According to HSE06 on r²SCAN geometries, an O atom (bonded to 1 In, 2 Ga and 1 Zn; 2.80 Å from the defect) at an O vacancy holding two H (charge +2; as one H on metal and a hydroxyl; the missing O was bonded to 1 In, 1 Ga and 2 Zn; nearest metals Ga at 1.9 Å, Zn at 2.1 Å, Zn at 2.5 Å, In at 2.6 Å and Ga at 3.5 Å) in InGaZnO4 (amorphous, quench rate = 3 K/ps) (remark: such values missed their lab check; a learned potential made the glass; includes a lasting rearrangement of the glass) has a ¹⁷O quadrupolar coupling constant C_Q of -3.89 MHz.
At the HSE06 + one-dimensional multiphonon theory level, a P_{O} center in α-quartz silica (M_tot = 1 μ_B at q = +2, M_tot = 2 μ_B at q = +1, metastable state at q = +1) (remark: it has rearranged away from the named sites; the carrier changes its orbital on the way; one vibration describes it poorly; other routes probably dominate; such values missed their lab check badly, and real capture can be far faster) shows a direct nonradiative multiphonon electron capture cross section at T = 300 K, initial charge state +2 of 7.7e-21 cm², a direct nonradiative multiphonon electron capture cross section at T = 150 K, initial charge state +2 of 2.6e-21 cm², a direct nonradiative multiphonon electron capture cross section at T = 450 K, initial charge state +2 of 2.9e-20 cm², an electron capture coefficient Cn at 300 K by direct multiphonon capture, initial charge state +2 of 1.3e-13 cm³/s and a local Arrhenius activation energy of the electron-capture cross-section σn at about 300 K, trap charge +2 before capture of 0.07 eV.